With r2SCAN+rVV10, we obtain for La₄RhTe₃ (Pm3̄m) a compression modulus of 64 GPa.

Calculations on BaSi₂O₅ (Pnma) with a search for surface states (r2SCAN) yield a calculated in-gap extent of occupied surface states above the bulk VBM of 0.18 eV.

Calculations on KBiO3 (R-3) (start: r²SCAN) with GW (G₀W₀@r2SCAN) yield a calculated band gap of 3.15 eV. Measurements on KBiO3 (phase not stated) find a band gap of 2.04 eV.

With r²SCAN, we obtain for Y3Ga3Mo2O12 (Ia-3d) a calculated band gap of 1.41 eV.

Calculations on Si on Ge's site in ilmenite-type MgGeO3 (R-3) with the study of a defect (r2SCAN, against HSE06's band edges, with one trapped carrier's self-interaction removed) yield an E_f(defect) at EF = (EV + EC)/2 for the most favorable chemical potentials of 0.70 eV.

Calculations on the (211) face of LiThCu₄ (F4̄3m) with r²SCAN yield a surface energy of 1.44 J m⁻².

Calculations on Li2CdSiSe4 (Pmn21) with HSE06 yield a calculated band gap of 2.97 eV.

With r²SCAN, we obtain for the (001) face of SrNd₂Ga₂O₇ (P2₁/c) a surface energy of 0.84 J m⁻².